Simulation summary

[PBEsol] RbK2TlBr4 in P2/m (remark: without LO-TO splitting): highest Γ-point phonon frequency = 128 cm^-1
[PET-OMat-S+D3(BJ) (machine-learned potential)] Bi2SSeTe in P21/m (remark: without LO-TO splitting): highest Γ-point phonon frequency = 228 cm^-1
[r2SCAN] Li2Ca2BrCl5 in P1: atomic volume = 24.2 A^3/atom
[LAK] SrPt2GeAl in I-4m2: atomic volume = 20.6 A^3/atom
[HSE06+D3] SiAsS in P-1: maximum first-shell As–neighbour separation r_max = 2.467 Å
[HSE06] Ni2SnO4 in Fd-3m (remark: not the ground state): electron band mass = 0.31 m0
[r2SCAN] KAsF4 in C2, +1.5% biaxial strain in the (001) plane, other dimensions held (remark: without LO-TO splitting): highest Γ-point phonon frequency = 620 cm^-1
[r2SCAN] Ti2CO in R3m: ρλ perpendicular to the c-axis = 31.16 10⁻¹⁶ Ω m², c-axis resistivity–mean free path product = 64.68 10⁻¹⁶ Ω m²